Simulation summary

Formula & Space group & Case & Method & Remark & Calculated band gap [eV] & experiment \\
\hline
orthorhombic Pt3Ag & Pmmm & - & HSE12s & - & 0.00 & - \\
emplectite (BiCuS2) & - & -1.6% strain applied along the [001] axis & HSE & - & 1.27 & unstrained BiCuS2 (Pnma): band gap = 1.65 eV \\
tetragonal Sn2CaS3 & I4/mmm & - & r²SCAN & - & 0.37 & - \\
GeS2 & P42/nmc & +2.4% shear strain between [100] and [001] & mTASK & - & 2.58 & unstrained GeS2 (phase not stated): band gap = 3.4 eV \\
trigonal CuNiIr & P3m1 & cell parameters taken from CoNiCu & WC & - & 0.00 & - \\
Sc4SSe3Te2 & R3m & - & rVV10 & - & 0.57 & - \\
tetragonal CuSO4 & I-4 & - & HSE & doubtful: the cells may be in different spin or electronic states, so their differences needn't come from the stated change & 3.74 & - \\
orthorhombic LiNa4I5 & Immm & - & evGW0@r²SCAN & - & 6.16 & - \\
cubic AlY3O & Pm-3m & - & DFT-LDA & - & 0.00 & - \\
NaCl-type MgSe & - & -2% strain applied along the [111] axis & HSE & - & 2.51 & unstrained MgSe (zinc blende, F-43m): band gap = 4.05 eV (300 K) \\
rutile SnO2 & P42/mnm & +0.75% biaxial strain in the (100) plane & HSE & - & 2.84 & unstrained SnO2 (rutile, P42/mnm): band gap = 3.7 eV \\
tetragonal AlRhPd2 & P4/mmm & - & HISS & - & 0.00 & - \\